First-principles data

(100) Ta2Co2Al surface [P4/mbm], 13.6 Å thick; r²SCAN; mean distance to the nearest neighbour 2.495 Å; distance between the film's outermost nuclei 12.17 Å; shortest distance between two atoms 2.410 Å
(100) HfPtZn surface [Cmcm], 8.6 Å thick; PBEsol; work function 4.6 eV
HfVS2Se2, atomically thin sheet; optPBE-vdW (remark: doubtful); work function 5.7 eV
Nb3Fe7CoAl [P3m1], Co_Fe[0] defect (next to 6 Fe), 36-atom host supercell, chemical potentials taken from the elemental phases; HSE06 (remark: not the ground state; doubtful: it includes the strain energy of another functional's geometry); formation energy -0.4 eV